DFT results

With DFT-HSE06, we obtain for CsLa2CuSe6 (C2/m) a calculated band gap of 0.76 eV. Calculations on Cs2TlInF6 (Fm-3m) with DFT-r2SCAN yield a calculated band gap of 4.60 eV. With r²SCANh, we obtain for La3AlO6 (Cmc2_1) a calculated band gap of 5.61 eV. With DFT-PBE, we obtain for trirutile Fe2TeO6 a calculated band gap of 0.41 eV. With DD-r²SCANH with spin-orbit coupling, we obtain for Na4LiAu3O4 (Pmn2_1) a calculated band gap of 3.17 eV. Calculations on BaZnAs2 (Imm2) with r²SCANh yield a calculated band gap of 0.40 eV. Measurements on Tl4CdI6 (P4/mnc) find a band gap of 2.8 eV. With DD-r²SCANH with spin-orbit coupling, we obtain for Tl4CdI6 (P4/mnc) a calculated band gap of 2.74 eV. With r²SCAN+rVV10, we obtain for CuAlP2Se6 (R3) a calculated band gap of 1.66 eV.